Calculated properties

According to r2SCAN-D4//ωB97X-D3(BJ), the gas-phase dissociative ionization e⁻ + HfOCl → HfO + Cl⁺ + 2 e⁻ (remark: not checked against measurements) has a thermodynamic threshold (T = 0 K) of 17.80 eV.

At the RPBE level, Mo (space group Im-3m) (under (123)[11-1] shear, all other stress components relaxed) shows a shear stress (true) at 1.4% applied shear strain of 1.74 GPa, a shear stress (true) at 3.5% applied shear strain of 4.34 GPa, a shear stress (true) at 7% applied shear strain of 8.32 GPa, a shear stress (true) at 10.5% applied shear strain of 11.5 GPa, a shear stress (true) at 14% applied shear strain of 13.9 GPa and a shear stress (true) at 17.5% applied shear strain of 15.3 GPa.

According to r2SCAN+rVV10, the reaction Y* + 3 F* + 2 Sn(acac)2(g) → Y vacancy + YF(acac)2(g) + 2 SnF(acac)(g) at a top Y atom (originally bonded to 3 O and 3 F) on fluorinated bixbyite Y2O3(111), with 3.1 F per nm² (1.94 nm² cell) (remark: this method missed its lab check on which materials etch) has an energy of the overall reaction per atom removed of 7.07 eV.

According to PBEsol ΔSCF on r2SCAN geometries, a substitutional Sn dopant next to the C interstitial in Si (charge 0, atom: Sn with 4 Si at 2.55 to 2.67 Å, part of the defect) (remark: such values missed their lab check, which had only other elements; one k-point can split like atoms by about 0.3 eV) has a Sn 3d core-level binding energy shift relative to substitutional Sn on the Si site in charge state 0 of 0.19 eV.

According to transition-state theory on rev-vdW-DF2//r2SCAN+rVV10, PCl3 adsorbed on amorphous SiO2 with 4.1 OH per nm² (1.45 nm² cell, gas at 10 Pa) (remark: not checked against measurements; one patch of a glass that a learned potential made; the slab has a lower form) has a log10 θ<sub>eq</sub> of the intact molecule at 250 °C, neglecting reactions of -7.1.

According to r2SCAN, a substitutional Pb impurity at the Hf site in m-HfO<sub>2</sub> (total magnetic moment 1 μB for q = -1 and 0 μB for q = -2) (remark: one charge is never the lowest (negative U); this method missed its lab check) has an E(-1/-2) - E<sub>VBM</sub> of 2.37 eV and an E<sub>CBM</sub> - E(-1/-2) of 2.22 eV.

At the transition-state theory on ωB97M(2)//PBE0-D3(BJ) level, the gas-phase reaction GeH3(NEtMe) → GeH4 + MeN=CHMe (remark: not checked against measurements) shows a log10 of the high-pressure-limit unimolecular rate constant k∞ in s⁻¹ at 200 °C of -21.6, a log10 of the high-pressure-limit unimolecular rate constant k∞ in s⁻¹ at 300 °C of -15.4 and a log10 of the high-pressure-limit unimolecular rate constant k∞ in s⁻¹ at 400 °C of -11.1.

According to scalar-relativistic ωB97M-V, an isolated pair of neutral Fe and Ir atoms (lowest electronic state found, spin-unrestricted) (remark: unlike r2SCAN's) has a number of unpaired electrons (n<sub>α</sub> − n<sub>β</sub>) at r = 1.5 Å of 1 and a number of unpaired electrons (n<sub>α</sub> − n<sub>β</sub>) at r = 1.6 Å of 3.

According to r2SCAN-D4//ωB97X-D3(BJ), gaseous ZrCl4(NHMe2) (name: tetrachloro(dimethylamine)zirconium) (remark: not checked against measurements) has a vertical ionisation energy (VIE) of 10.06 eV, an adiabatic ionization potential (cation consists of loosely bound fragments) of 8.58 eV, an EA (vertical) of 0.64 eV, an adiabatic electron affinity of 1.10 eV and an anion VDE of 1.40 eV.

At the harmonic transition-state theory on r2SCAN+rVV10//rev-vdW-DF2 level, the reaction cyclo[C(CCH2)CCHCHCH]* → cyclo[CCCHCHCH]* + CH2C* on Si-terminated NiSi2(111) (remark: the same calculation in rev-vdW-DF2 missed its lab check on barriers) shows a log10 of the rate constant of the forward reaction in s⁻¹ at 200 °C of -4.1, a log10 of the rate constant of the forward reaction in s⁻¹ at 300 °C of -1.1, a log10 of the rate constant of the forward reaction in s⁻¹ at 400 °C of 1.0 and a log10 of the reverse rate constant in s⁻¹ at 300 °C, per site at unit coverages of 4.1.

At the HSE06 level, η2-CuAl (space group C2/m) (remark: not checked against measurements) shows a Sharvin conductance per unit area through the (111) plane of 0.634 ×10¹⁵ S/m² and an orientation-averaged ballistic conductance per unit area of 0.614 ×10¹⁵ S/m².

At the rev-vdW-DF2 level, Pd<sub>5</sub>B<sub>2</sub> (space group C2/c) shows a top of the phonon spectrum, neglecting LO/TO splitting of 532 cm^-1, a zero-point energy of 0.040 eV atom⁻¹ and a vibrational entropy S<sub>vib</sub>(298 K), per mol f.u. of 210.5 J/(mol K).

At the r2SCAN level, a Ga atom (bonded to 4 O; 3.38 Å from the defect) at an O vacancy (charge 0; the missing O was bonded to 1 In and 2 Ga; nearest metals Ga at 1.3 Å, Ga at 1.7 Å, In at 2.5 Å, Ga at 3.1 Å and Ga at 3.4 Å) in amorphous 1:4:1 indium-gallium-zinc oxide (remark: not checked against measurements; a learned potential made the glass; with the core hole its sign may differ) shows a ΔE<sub>B</sub>(Ga 1s, initial state) with respect to the pristine-film Ga average of -0.03 eV and an initial-state Ga 1s core-level shift (CLS) from the same atom's binding energy in the pristine structure of 0.07 eV.

At the LC-ωPBE-D3(BJ)/SMD//B3LYP-D4 level, the aqueous cleavage of the Si-N bond of Si(OH)3-NHSi(CH3)3 (a cluster model of SiCN) by HF2⁻ (3 further explicit waters, etchant at 1 mol/L, associative path) (remark: this method missed its lab check; ωB97M-V's Si-N barriers are far below those from measured etch rates) shows a Gibbs energy of activation at 25 °C taken as the largest increase from the reactants or any preceding minimum of 48.2 kJ/mol and a log10 of the reaction rate per bond in 1/s from the Eyring equation at 25 °C with 1 M etchant of 4.3.

At the DD-PBE0 level, the F_O defect in a-In-Ga-Zn-O with a cation ratio of In:Ga:Zn = 4:2:3 (threefold O site in the pristine host with Ga at 1.85 Å and In at 2.09 and 2.14 Å, E<sub>F</sub> = E<sub>C</sub>, ½F<sub>2</sub> and ½O<sub>2</sub> as references) (remark: a learned potential made the glass; not checked against measurements; one site in one model) shows a defect formation energy E^f[X^q] for q = +1 of -0.71 eV and a defect formation energy E^f[X^q] for q = -1 of -0.09 eV.

At the r2SCAN level, O_As at the (110) APB in AlAs (space group F-43m) (after shear displacement parallel to the boundary plane, starting from the ideal structure, defect charge q = +1) (remark: not checked against measurements; the reference site may not be converged; the charge may not stay on the guest) shows a ΔE<sub>seg</sub> (site adjacent to the fault plane, nearest position, negative = segregation favored) of -0.594 eV.

According to rev-vdW-DF2, CH<sub>3</sub>CH<sub>2</sub>CH<sub>2</sub>CH<sub>2</sub>(ads) on Al<sub>3</sub>Ti(110) with Al termination has a net Bader charge of the adsorbate of -0.74 e, a ΔΦ<sub>ads</sub> at an area of 1.4 nm² per adsorbate of -0.01 eV and a maximum harmonic vibrational wavenumber of the adsorbate of 2995 cm^-1.

According to B2GP-PLYP-D3(BJ)//ωB97X-D3(BJ), the gas-phase dissociative ionization e⁻ + SiH2(vinyl) → SiH(vinyl) + H⁺ + 2 e⁻ (remark: not checked against measurements) has a thermodynamic threshold (T = 0 K) of 16.38 eV.

According to PBE0-D3(BJ)//ωB97X-D3(BJ), the gas-phase dissociative electron attachment e⁻ + Ge(dmamp)2 → Ge(dmamp) + dmamp⁻ (dmamp: 1-dimethylamino-2-methyl-2-propoxo) (remark: not checked against measurements) has a thermodynamic threshold (T = 0 K) of 2.11 eV.

According to B2GP-PLYP-D3(BJ)//ωB97X-D3(BJ), gas-phase negative ion formation via e⁻ + GeI<sub>3</sub> → GeI<sub>2</sub>⁻ + I (remark: not checked against measurements) has a thermodynamic threshold (T = 0 K) of -0.71 eV.

At the RPBE//rev-vdW-DF2 level, the bond-breaking step CH<sub>2</sub>* → CH* + H* on carbon-precovered iridium (111), 3.9 C nm⁻² (slab area 1.03 × 10⁻¹⁴ cm² per cell) (remark: the search may have missed a lower arrangement of the layer; the clean surface's value is doubtful) shows a ΔΔE_TS (covered − clean, each vs. gas phase) of 0.31 eV.

At the ωB97M-V without VV10//ωB97X-D3(BJ) level, gaseous Ca(allyl)2 (name: bis(allyl)calcium) shows a dipole moment of 0.81 D.

According to HSE06 (relaxed in HSE06), chlorine interstitial defect in a-In-Zn-O, In/Zn = 2/1 (at a site where it rests at charge -1 as a chloride ion, with Cl bonded to In at 2.60 Å, In at 2.81 Å, In at 2.86 Å, In at 2.86 Å, Fermi level at the conduction band minimum, against ½Cl2) (remark: a learned potential made the glass; not checked against measurements; one site in one model) has a defect formation energy E^f[X^q] for q = -1 of -0.72 eV.

At the transition-state theory on rev-vdW-DF2//r2SCAN+rVV10 level, the reaction EtSH → SEt* + H* (by S-H scission, opening one of the surface's Si-N bonds; EtSH = ethanethiol) on a-Si<sub>3</sub>N<sub>4</sub> slab terminated by NH<sub>2</sub> (4.3 nm⁻²) and NH (4.3 nm⁻²) (A = 1.16 nm², P = 10 Pa) (remark: this method missed its lab check on sticking probabilities; its edge-sharing tetrahedra may be unusually reactive; one patch of a glass that a learned potential made; the slab has a lower form; with estimated vibrations) shows a log10 of the rate constant from the adsorbed state in s⁻¹ at 250 °C of 5.0.

At the r2SCAN+rVV10//rev-vdW-DF2 level, the bond-breaking step that turns adsorbed CHOH into adsorbed HCO plus hydrogen adatom on Al/Co-terminated CoAl(110) (remark: not checked against measurements; the slab's lower magnetic state isn't used) shows a reaction energy for separately adsorbed reactants and products of -1.34 eV.

According to ωB97M-V/SMD//B3LYP-D4, Si–O bond cleavage by aqueous H<sub>2</sub>PO<sub>4</sub>⁻ in the low-k organosilicate cluster model Si(CH<sub>3</sub>)<sub>3</sub>-OSiH<sub>3</sub> (adduct-free direct pathway, 1 M etchant, 3 added explicit waters) (remark: this method missed its lab check) has a Gibbs energy of activation at 25 °C taken as the largest increase from the reactants or any preceding minimum of 115.0 kJ/mol, a log10 of the reaction rate per bond in 1/s from the Eyring equation at 25 °C with 1 M etchant of -7.4 and a log_10 of the per-bond second-order Eyring rate constant (M⁻¹ s⁻¹) at 25 °C in the dilute limit of -7.4.

At the HSE06 on r2SCAN geometries level, a Ga atom (bonded to 4 O; 3.91 Å from the defect) at an O vacancy (charge +2; the missing O was bonded to 2 Ga and 1 Zn; nearest metals Ga at 2.3 Å, Zn at 2.6 Å, Ga at 3.0 Å, Ga at 3.4 Å and Zn at 3.4 Å) in InGaZnO<sub>4</sub> in the amorphous state (remark: such values missed their lab check; a learned potential made the glass; the sign means little, as η is near 1) shows a ⁷¹Ga NMR quadrupolar coupling parameter C_Q of 9.3 MHz.

At the RPBE + Boltzmann transport level, Hf2Si (space group I4/mcm) (remark: the same calculation in r2SCAN missed its lab check) shows a ρ<sub>a</sub>(673 K), phonon-limited of 85.0 μΩ-cm, a ρ<sub>c</sub>(673 K), phonon-limited of 31.1 μΩ-cm and a phonon-limited electrical resistivity at 673 K, averaged over directions of 53.9 μΩ-cm.

According to TASK on r2SCAN geometries, InGaZnO4 (R3m) with Ce on 25% of the In sites (3.1×10²¹ cm⁻³) (crystal with Ga and Zn in separate layers, periodic array of neutral dopants, at the undoped r2SCAN lattice, no spin-orbit coupling) (remark: the same calculation in HSE06 missed its lab check; dopant states pin the Fermi level, so the carrier count is an estimate) has a shift of the absorption onset to higher energy on filling the rigid bands of the undoped host with as many electrons of 0.666 eV, a rigid-band conductivity effective mass of the pure host at the same free-electron density of 0.361 m₀ and an unscreened plasma energy E<sub>p</sub> for an equal density of conduction electrons in the frozen band structure of the undoped crystal of 1.28 eV.

According to LAK + Boltzmann transport with a constant mean free path, Mg<sub>2</sub>Ru<sub>5</sub>B<sub>4</sub> (space group Pbam) (DFT-r2SCAN optimised structure, c<sub>0</sub> < a<sub>0</sub> < b<sub>0</sub>) (remark: the same calculation in r2SCAN missed its lab check; so anisotropic that a polycrystal's value can lie far from the mean) has an effective carrier density derived from the magnitude of the averaged Hall coefficient at 295 K of 2.82 ×10²² cm⁻³ and a Hall mobility per nm of mean free path at 295 K of 1.24 cm²/(V s).

According to r2SCAN-D4//ωB97X-D3(BJ), the gas-phase dissociative ionization e⁻ + GaMe2(PH3) → GaMe2 + PH3⁺ + 2 e⁻ (remark: not checked against measurements) has a thermodynamic threshold (T = 0 K) of 10.07 eV.

At the r2SCAN+rVV10//rev-vdW-DF2 level, the surface reaction CH<sub>2</sub>CC* + O* ⟶ CHCC* + OH* on the Ru(10-11) slab (remark: the same calculation in rev-vdW-DF2 missed its lab check) shows an activation energy E<sub>a</sub> (reference: reactants adsorbed separately) of 1.75 eV.